AlGa₂Sc₂N₅ (R3m) by LDA => electron effective mass 0.35 m0
Al₃ScLa₂O₉ (Cmmm), at 8 GPa by MACE-MPA-0+D3(BJ) (machine-learned potential) => average volume per atom 10 A^3/atom
SnGeO4 (I41md), -1.5% biaxial strain in the (001) plane by PBEsol (remark: without LO-TO splitting) => ω_max(Γ) 826 cm-1
SiGe (P-6m2) by PBEsol => elastic constant C33 189.5 GPa, elastic constant C44 43.81 GPa, Poisson's ratio (Hill) 0.218, Vickers hardness predicted by an empirical model 8.491 GPa, polycrystalline longitudinal sound velocity 6.300 km/s, transverse wave speed cT in a polycrystalline solid 3.781 km/s